DFT results

[PBEsol on rescaled r2SCAN geometries] OsAl intermetallic (space group Pm3̄m), unsupported (111) film with a thickness of 0.78 nm, made, 9 atomic layers, both faces Al-terminated, 300 K, current along [1-21] (remark: not checked against measurements): ballistic conductance per width (Fermi level shifted by -0.2 eV) = 8.50 G₀/nm, ballistic conductance per width (Fermi level shifted by -0.1 eV) = 7.11 G₀/nm, ballistic conductance per width (Fermi level shifted by +0.1 eV) = 8.21 G₀/nm, ballistic conductance per width (Fermi level shifted by +0.2 eV) = 7.62 G₀/nm
[RPBE on rescaled r2SCAN geometries] tantalum nitride (space group Fm3̄m), unsupported (110) film with a thickness of 0.78 nm, made, 5 atomic layers, 300 K, current along [1-10] (remark: not checked against measurements): ballistic conductance per width = 7.07 G₀/nm, ballistic conductance per cross-sectional area = 0.698 ×10¹⁵ S/m², ratio to the bulk's ballistic conductance per area = 0.432, ratio to the bulk's conductivity (at the same constant relaxation time) = 0.202, share of the ballistic conductance in the majority spin channel = 55 %